Simulation summary

Crystal & System & Theory & Remark & Quadrupole coupling C_Q of ¹⁷O [MHz] \\
\hline
amorphous InGaZnO4 (cooled at 270 K/ps) & O atom (bonded to 2 In and 2 Ga; 3.33 Å from the defect) at an O vacancy holding one H (charge +1; as H on metal; the missing O was bonded to 2 In and 1 Zn; nearest metals Zn at 1.9 Å, In at 2.1 Å, In at 2.3 Å, Ga at 3.2 Å and Ga at 3.3 Å) & HSE06 on r2SCAN geometries & such values missed their lab check; a learned potential made the glass & 3.57 \\